{"formula": "NaBaSc(BO₃)₂", "sg": "R3̄", "xc": "r2SCAN", "electron density of states mass [m_e]": 2.2, "effective density of conduction states at 300 K [per cm³]": 7.9e+19, "distance to the next conduction band [eV]": 0.47, "hole mass [m_e]": 2.1, "hole density of states mass [m_e]": 2.7, "effective density of valence states at 300 K [per cm³]": 1.1e+20}
{"formula": "SrAsSe₃", "sg": "P2₁/c", "xc": "r2SCAN+rVV10", "electron density of states mass [m_e]": 3.4, "effective density of conduction states at 300 K [per cm³]": 1.6e+20, "distance to the next conduction band [eV]": 0.00, "hole mass [m_e]": 1.7, "hole density of states mass [m_e]": 3.5, "effective density of valence states at 300 K [per cm³]": 1.7e+20}
{"formula": "NaAgPuI₆", "sg": "P312", "xc": "r2SCAN+rVV10", "electron density of states mass [m_e]": 7.5, "effective density of conduction states at 300 K [per cm³]": 5.2e+20, "distance to the next conduction band of its spin [eV]": 0.16, "hole mass [m_e]": 1.7, "hole density of states mass [m_e]": 3.3, "effective density of valence states at 300 K [per cm³]": 1.5e+20}
{"formula": "strontium carbonate (SrCO₃)", "sg": "P2₁/m", "xc": "r2SCAN", "electron density of states mass [m_e]": 2.6, "effective density of conduction states at 300 K [per cm³]": 1.1e+20, "distance to the next conduction band [eV]": 0.52, "hole mass [m_e]": 2.1, "hole density of states mass [m_e]": 2.8, "effective density of valence states at 300 K [per cm³]": 1.2e+20}